Computed values

[DFT-PBEsol] Pt2InSi2 (C2/m): bulk elastic modulus = 151 GPa
[DFT-HSE06] Cu2PtPd5 (I4/mmm): near-Fermi-level density of states (DOS, window half-width ≈ 0.4 eV) = 0.608 states/eV per atom, largest normal-mode wavenumber at the simulation cell's Brillouin-zone center = 253.6 1/cm, E_mix (ref. Pd3Cu and Pt3Cu, both Pm-3m) = -5.380 meV/atom
[DFT (LDA)] CuAu-ordered copper indium disulfide, under biaxial strain of +1% in the (001) plane, other dimensions fixed: lowest optical phonon frequency at Γ (imaginary shown as negative) = 68.77 1/cm
[SevenNet-l3i5+D3(BJ) (machine-learned potential)] Sr2SF2 (I4/mmm): formation energy from the elements = -3.28 eV per atom
[PET-MAD-S 1.6+D3(BJ) (machine-learned potential)] In2BSb3 (P3m1): bulk elastic modulus = 51 GPa
[DFT-r2SCAN] β-strontium monoaluminate (P6_322): electron effective mass m* = 0.45 mₑ
[DFT-PBEsol] Ni5Nb (F-43m): lowest optical phonon frequency at Γ (imaginary shown as negative) = 97.48 1/cm
[SCAN] 2H-carborundum, +1% strain along the [11-20] axis, no transverse cell relaxation: computed smallest direct gap = 4.369 eV; vs experiment: unstrained SiC (3C, F-43m): smallest direct gap 6.0 eV (298 K)